Simulation summary

Si4 Ta5 Ti1 Zr2 [Cmm2, No. 35], -2% uniaxial strain along [010] | rSCAN | density of electronic states g(E) within roughly 0.4 eV on either side of the Fermi level 0.551 states/eV per atom
Mo1 Nb1 S8 W2 [Pmm2, No. 25], -2% biaxial strain in the (010) plane | r2SCAN+rVV10 (remark: doubtful) | density of electronic states g(E) within roughly 0.4 eV on either side of the Fermi level 0.224 states/eV per atom